Computed values

Task: estimate the r2SCAN on r2SCAN+rVV10 geometries result for an N atom (in C7H12HfNO; bonded to 2 C and Hf) of the adsorbed product of the step O-Hf(C5H5)(NMe2)2* + H2O → O-Hf(C5H5)(NMe2)(OH)* + HNMe2 (earlier: HfCp(NMe2)3 binds at O-H and loses NMe2 as HNMe2) on am-HfO2 with a surface OH concentration of 6.7 per nm² (0.84 nm⁻² coverage) (remark: one small patch, and a learned potential made the glass; the product may have lower forms).
Answer: Bader atomic charge q(N) in the electronic ground state -1.26 e, N Bader charge (core-hole state, incl. hole charge) -1.19 e and Bader electrons gained by the adsorbate upon core-hole creation (overestimates the charge transfer) 0.16

Task: estimate the r2SCAN result for one Ni atom incorporated in the a-SiC:H network with 42% H (q = +1, average of the lowest-energy sites of the cells) (remark: this method missed its lab check; the glass is a bond-switching model).
Answer: distance from Ni to its nearest neighbor 1.61 Å

Task: estimate the r2SCAN on HSE06 geometries result for a Co atom occupying a Ti lattice site in anatase TiO2 (charge -1, spin 2, about Cs symmetry, nucleus: O with 2 Ti at 1.87 to 1.94 Å and 1 Co at 2.02 Å, 2.02 Å from the atom with the most spin).
Answer: electric quadrupole interaction constant eQV_zz/h of O-17 -1.87 MHz and N↑ − N↓ in the atom's Voronoi cell 0.092 electrons

Q: What does r2SCAN with half a core hole give for an O atom (neighbours Zn at 2.02 Å (which has 4 O), Zn at 2.04 Å (4 O), In at 2.09 Å (5 O), In at 2.16 Å (6 O)) in a-In-Zn-O (cation ratio In:Zn = 1:2) (defect-free, melt-quenched sample 1, broadened by 1 eV, energy scale aligned to the experimental peak of ZnO) (remark: such values missed their lab check; a learned potential made the glass)?
A: The O K-edge absorption onset at a cross section of 0.25 Mb is 532.07 eV, the spectral centroid E_c of the oxygen K-edge absorption in the range 528 to 548 eV is 538.69 eV, the O K-edge NEXAFS peak position (1st of 3) is 534.0 eV, the energy of the 2nd of 3 peaks in the O K-edge XANES is 537.1 eV and the hν at O K-edge XAS peak 3 of 3 is 545.6 eV.

Task: estimate the LDA result for rock-salt GaN co-doped with 33.3 at.% Ca and 16.7 at.% Nb (cation basis) (zero stress, one Ga24Ca16Nb8N48 special quasirandom structure (SQS)) (remark: not checked against measurements).
Answer: cell parameter a 4.512 Å

Q: What does binary-encounter-Bethe (BEB) theory on G0W0 levels//ωB97X-D3(BJ) give for gaseous InCl2(hfac) (name: dichloro(hexafluoroacetylacetonato)indium) (remark: not checked against measurements)?
A: The total ionization cross section at an incident electron energy of 100 eV is 27.1 Å², the total ionization cross section at an incident electron energy of 200 eV is 23.7 Å², the total ionization cross section at an incident electron energy of 500 eV is 15.1 Å² and the total ionization cross section at an incident electron energy of 1000 eV is 9.50 Å².

Task: estimate the RPBE//rev-vdW-DF2 result for AlH3(a) → AlH2(a) + H(a) on the Pt(111) facet (remark: this method puts whole depositions too far uphill; a bond is so stretched that an adsorbate may be little more than its pieces).
Answer: ΔE of reaction with adsorbates at infinite separation -0.30 eV

Task: estimate the harmonic transition-state theory on r2SCAN+rVV10//rev-vdW-DF2 result for the reaction chd* → cyclo[CH2CHCHCHCHCH]* + H* on Ir(111) precovered with 1.9 hfac per nm² (1.61 nm² cell, chd: 1,3-cyclohexadiene, hfac: hexafluoroacetylacetonate) (remark: the same calculation in rev-vdW-DF2 missed its lab check on clean surfaces' barriers; may be too fast, as any rise to the separated fragments isn't counted).
Answer: log10 of the forward rate constant in s⁻¹ at 200 °C 9.5, log10 of the forward rate constant in s⁻¹ at 300 °C 10.1 and log10 of the forward rate constant in s⁻¹ at 400 °C 10.5

Task: estimate the r2SCAN result for one extra Cu atom in TiB2 in P6/mmm (occupying a B site after displacing its B atom).
Answer: q_Bader(Cu) -0.62 e, local magnetic moment on Cu 0 μB, relaxation volume 17.7 Å^3, d_min(Cu-B) 1.89 Å and d_min(Cu-Ti) 2.41 Å

Q: What does harmonic transition-state theory on rev-vdW-DF2 give for the reaction NO* → N* + O* on Si/Ti-terminated Ti5Si3(0001) (remark: this method missed its lab check on barriers; the program warned about an electronic state; an adsorbed atom has sunk below the surface)?
A: The log10 of the reverse rate constant in s⁻¹ at 300 °C, per site at unit coverages is -45.1.

Task: estimate the HSE06 result for a Pd atom occupying a Si lattice site in 4H-SiC (4H polytype, charge +1, spin 1/2, on the hexagonal site of Si, about C3v symmetry, nucleus: C with 3 Si at 1.88 to 1.90 Å and 1 Pd at 2.02 Å, 3.38 Å from the atom with the most spin, mean of 3 alike).
Answer: ¹³C isotropic hyperfine parameter a_iso 3.39 MHz, dipolar ¹³C hyperfine coupling constant T (A∥ = a_iso + 2T) 5.73 MHz, N↑ − N↓ in the atom's Voronoi cell 0.051 electrons, s-orbital spin population in the atom's PAW sphere 0.002 electrons and atomic p spin population ρ_p (PAW sphere) 0.023 electrons

Task: estimate the HSE06 result for the Si–Sc complex (Si_Hf–Sc_Hf) in HfZrO4 in Pc (polar orthorhombic phase, Hf and Zr in alternate (001) planes, charge 0, spin 1/2, about C1 symmetry, nucleus: O with 1 Si at 1.76 Å, 1 Zr at 2.50 Å and 1 Sc at 2.80 Å, with the most spin) (remark: a lower, rearranged state exists).
Answer: isotropic hyperfine parameter a for ¹⁷O -49.8 MHz, uniaxial hyperfine constant b of the oxygen-17 nucleus (A∥ = a + 2b) -114 MHz, electric quadrupole interaction constant eQV_zz/h of O-17 -11.3 MHz, asymmetry parameter η 0.80, N↑ − N↓ in the atom's Voronoi cell 0.732 electrons and s-orbital spin population in the atom's PAW sphere 0.012 electrons

Q: What does ωB97M-V//r2SCAN+rVV10 give for the reaction Ge-H* + Ti(NMe2)4 → Ge-Ti(NMe2)3* + HNMe2 (ligand exchange on a hydrogen-ended surface) on Ge(100)-(2×1), with one H on each dimer atom (1.28 nm² cell) (remark: not checked against measurements)?
A: The E_ads of the unreacted molecule (negative = bound) is -0.76 eV, the reaction energy from separated reactants to separated products is -0.54 eV, the ΔE_rxn from the separated reactants to the adsorbed products, prior to desorption is -0.72 eV and the energy cost of desorbing the gaseous product from the surface is 0.18 eV.

Q: What does HISS give for a Si dangling bond (backed by three Si, a centre of the Pb family) near the interface of SiO2 on pseudomorphic Si0.75Ge0.25(110) with the in-plane lattice constant of Si (0.9 Å into the Si0.75Ge0.25 from interface 1, total charge 0, reaction: Si-H → bare Si + H on a nearby anion) (remark: one path at one site in one model; the same calculation in HSE06 missed its lab check)?
A: The activation energy of the forward reaction is 2.30 eV, the E_a,rev is 0.06 eV and the energy of reaction (final minus initial state) is 2.24 eV.

Task: estimate the r2SCAN result for an O atom (bonded to 1 In and 3 Zn; 3.48 Å from the defect) at an O vacancy holding one H (charge -1; as H on metal; the missing O was bonded to 1 In, 1 Ga and 2 Zn; nearest metals Ga at 2.0 Å, Zn at 2.1 Å, Zn at 2.1 Å, In at 2.5 Å and Ga at 3.3 Å) in amorphous In-Ga-Zn-O (In:Ga:Zn = 3:1:2) (remark: such values missed their lab check; a learned potential made the glass; it may ionize in a larger cell; metals trap two of the electrons, and in HSE06 such forms are almost never as stable as charge +1).
Answer: oxygen-17 quadrupolar coupling C_Q -2.40 MHz and electric field gradient asymmetry parameter 0.80

Task: estimate the r2SCAN+rVV10 result for α-PbO2-type TiO2 with 1 In for Ti and 1 Sb for Ti in 16 formula units (lowest arrangement found, stress-free) (remark: this method missed its lab check; the rutile cell can't hold a distortion that may lower it; these methods wrongly put other TiO2 phases below rutile; the α-PbO2-type cell's phonons weren't tested).
Answer: total-energy difference (this phase minus rutile) -28.2 meV per formula unit

Task: estimate the rev-vdW-DF2 result for inward diffusion of B at the C49-TiSi2(021) surface terminated by Si (axes a < c < b, 1.2 B atoms/nm², from its most stable site up to 2.37 Å deep to that 2.37 to 4.73 Å deep) (remark: not checked against measurements; the real surface would probably be partly covered by its own adatoms; metastable, as a structure with a displaced host atom lies lower; the saddle leads to a state with a displaced host atom; not the effective barrier, as the route passes a lower minimum that would trap the atom).
Answer: energy of the saddle point relative to the starting site, without zero-point energy 1.08 eV

Q: What does r2SCAN-D4/SMD//B3LYP-D4 with no outer waters give for the aqueous conversion of [Ce(NCS)(H2O)7]²⁺ (dodecahedral, doublet, ligand bound by 1 N) to [Ce(NCS)(H2O)6]²⁺ (capped trigonal prismatic, doublet, ligand bound by 1 N) (balanced by liquid water; ligand, in any protonation state: thiocyanate) (remark: not checked against measurements; Ce's f orbital was held fixed, which can move it by several kJ/mol)?
A: The ΔG° at 25 °C is 12.4 kJ/mol.

Q: What does LDA give for antipolar orthorhombic Hf0.5Zr0.5O2 (Pbca) with 6.25% of the cations replaced by La and 3.12% of the anions by H (zero stress, one Hf15Zr15La2O62H2 special quasirandom structure (SQS)) (remark: not checked against measurements)?
A: The shortest cell edge in the pseudocubic setting is 5.000 Å, the intermediate-length cell edge in the pseudocubic setting is 5.051 Å and the longest pseudocubic lattice parameter is 5.214 Å.

Q: What does ωB97X-D3(BJ) (ωB97X-V for some structures) give for an intermediate of the gas-phase ligand exchange Mo(N(CH3)2)4 + AlH3 → MoH(N(CH3)2)3 + AlH2(N(CH3)2) (singlet state, old and new bonds both present)?
A: The molar entropy at 298 K and 1 bar referenced to the isolated reactants is -176.8 J/(mol K).

Task: estimate the LAK on r2SCAN geometries result for an H atom (neighbours Zn at 1.64 Å (which has 4 O), Zn at 1.71 Å (3 O); nearest O at 2.58 and 2.64 Å) at interstitial H (charge -1; as H on metal; nearest metals Zn at 1.6 Å, Zn at 1.7 Å, In at 2.9 Å, In at 2.9 Å and Zn at 3.0 Å) in amorphous In-Ga-Zn oxide (In:Ga:Zn = 1:1:4) (remark: such values missed their lab check, which had only other elements; a learned potential made the glass; usually not the lowest form at this charge).
Answer: ²H quadrupole coupling constant C_Q 0.063 MHz and electric field gradient asymmetry parameter 0.47

Task: estimate the LAK on r2SCAN geometries result for an O atom (bonded to 1 In and 2 Ga; 2.54 Å from the defect) at an O vacancy with one H 3.3 Å away (charge -1; as H on metal; the missing O was bonded to 1 In and 2 Ga; the metals nearest to the vacant site are In at 1.5 Å, Ga at 1.7 Å, Ga at 2.7 Å, Ga at 3.5 Å and In at 3.7 Å) in a-In-Ga-O (cation ratio In:Ga = 1:1) (remark: such values missed their lab check; a learned potential made the glass; metals trap two of the electrons, and in HSE06 such forms are almost never as stable as charge +1).
Answer: oxygen-17 quadrupolar coupling C_Q 5.09 MHz

Task: estimate the HSE06 result for Au on Zn's site in zinc-blende ZnS in F-43m (in its lowest form at each charge) (remark: not checked against measurements).
Answer: principal value of the isotropic elastic dipole tensor, P, for q = -1 and E_F = E_VBM (positive = expansive) 2.6 eV

Task: estimate the LC-ωPBE-D3(BJ)/SMD//B3LYP-D4 result for the reaction HCl + Sn(OH)3(NHSnF3) → SnF3Cl + Sn(OH)3(NH2) in aqueous solution (in pure water, 1 M undissociated molecules, continuum solvation only) (remark: checked against only a few measurements).
Answer: reaction Gibbs energy Δ_rG at 25 °C -41.3 kJ/mol

Task: estimate the r2SCAN result for a Ga atom (bonded to 4 O; 2.51 Å from the defect) at interstitial H (charge -1; as H on metal; nearest metals Ga at 1.7 Å, Zn at 1.7 Å, Ga at 2.5 Å, In at 3.5 Å and In at 3.6 Å) in amorphous In-Ga-Zn oxide (In:Ga:Zn = 2:3:1) (remark: such values missed their lab check; a learned potential made the glass; usually not the lowest form at this charge; includes a lasting rearrangement of the glass).
Answer: ⁷¹Ga NMR quadrupolar coupling parameter C_Q -22.6 MHz and electric field gradient asymmetry parameter 0.83

Task: estimate the r2SCAN ΔSCF on r2SCAN+rVV10 geometries result for a C atom (bonded to H, 2 C and Ru; one of 5 alike) of intact adsorbed RuCpEt(CO)2 on hydroxylated monoclinic ZrO2(-111), with 4.5 bridging OH per nm² (coverage 0.75 per nm²) (remark: its lab check passed, but had no case like this).
Answer: C 1s BE (vs. E_vac of the adsorbate-free surface, one-point calibration to experiment) 290.37 eV

Task: estimate the RPBE//rev-vdW-DF2 result for the reaction AlH(CH3)2* → AlH(CH3)* + CH3* on Al/Ni-terminated NiAl(110) precovered with 3.0 (EtCp) per nm² (1.64 nm² cell) (remark: the saddle has no imaginary mode on a rigid slab).
Answer: activation energy from the adsorbed reactant 0.63 eV

Q: What does HSE06 on r2SCAN geometries give for an O atom (bonded to 2 Ga and 1 Zn; to 3 Ga and 1 Zn without the defect; 2.59 Å from the defect) at an O vacancy (charge +2; the missing O was bonded to 2 Ga and 1 Zn; nearest metals Ga at 2.1 Å, Zn at 2.1 Å, Ga at 2.5 Å, Zn at 2.8 Å and Ga at 3.1 Å) in a-Ga-Zn-O (cation ratio Ga:Zn = 2:1) (remark: such values missed their lab check; a learned potential made the glass; includes a lasting rearrangement of the glass)?
A: The oxygen-17 quadrupolar coupling C_Q is 5.79 MHz.

Task: estimate the DD-PBE0 on HSE06 geometries result for Zr on Si's site next to interstitial O in α-quartz SiO2 in P3221 (charge -1, spin 1/2, about C1 symmetry, nucleus: Zr with 5 O at 1.95 to 2.06 Å, part of the defect, 2.06 Å from the atom with the most spin) (remark: the isotropic part is numerically unsure by about 3 MHz; the isotropic part lacks core polarization).
Answer: a_iso(⁹¹Zr) 25.9 MHz

Q: What does r2SCAN+rVV10 give for a surface Ta atom (bonded to 10 Ta, and to Ru of the adsorbate; level with the adsorbate-free surface's top heavy atom; one of 2 alike) beside the adsorbed product of the step RuCp2 → Ru(C5H5)* + C5H5* on clean Ta(110) surface (0.81 nm⁻² coverage) (remark: the product may have lower forms)?
A: The minimum Ta–Ta bond length is 2.74 Å, the largest bond length d(Ta–Ta) is 3.52 Å and the Ta–Ru(ads) bond length is 2.46 Å.

Q: What does PBEsol on rescaled r2SCAN geometries give for H at a vacancy trap on the Ta sublattice of TaSi2 in P6_222 (2 Si and 1 Ta around the hydrogen atom) (remark: not checked against measurements)?
A: The ZPE-uncorrected E_bind(H_i–vacancy) with attraction taken as positive is 0.53 eV and the energy released when the vacancy captures an interstitial H atom (positive if exothermic, with r²SCAN zero-point correction) is 0.55 eV.

Q: What does r2SCAN-D4/SMD//B3LYP-D4 give for the aqueous cleavage of the Ga-N bond of GaCl2(H2O)-NHGa(OH)2(H2O) (a cluster model of GaN) by HCl (3 further explicit waters, etchant at 1 mol/L, its parts already together, a path on which the metal first binds the new group) (remark: this method missed its lab check; the change with temperature is unreliable; the metal has fewer neighbors than in many solids, so may react far more easily than its film; the metal may hold too few waters; ωB97M-V's barriers on metals are below measured ones; forms with a further bridge, which can be much lower, were left out)?
A: The log10 of the per-bond transition state theory rate in s⁻¹ at 80 °C with 1 M preformed etchant complex is 3.0.